Calculated properties

According to HSE06-D3(BJ), the band of the Si-O stretch of OH bonded to Hf and Si (mixed with the bend of OH bonded to Si; motion of the slab's own bonds; 2 modes per cell) at the reacting site after the step O-HfCl3* + H2 → O-HfHCl2* + HCl (earlier: HfCl4 binds at O-H and loses Cl as HCl) on alpha-cristobalite SiO$_{2}$ (101) surface carrying 4.9 × 10¹⁴ single silanols/cm² (cell covering 1.6 square nanometres) (remark: such values missed their lab check in r2SCAN+rVV10; the product may have lower forms; less sure, as it couples to atoms that were held) has a harmonic wavenumber (intensity-weighted mean) of 855 cm-1.